First-principles data

| Compound | Case | Method | Spin-up minus spin-down electron count in the atom's Voronoi cell [electrons] | PAW-sphere s spin population of the atom [electrons] | PAW-sphere p spin population of the atom [electrons] | Nd↑ − Nd↓ in the atom's PAW sphere [electrons] |
|---|---|---|---|---|---|---|
| 4H-silicon carbide | complex of a sulfur substitutional on carbon and a carbon vacancy, 4H polytype, charge +1, spin 1/2, on the hexagonal site of C and the quasi-cubic site of C, about Cs symmetry, nucleus: Si with 4 C at 1.87 to 1.90 Å, 3.07 Å from the atom with the most spin, mean of 2 alike | HSE06 | 0.012 | 0.001 | 0.006 | 0.004 |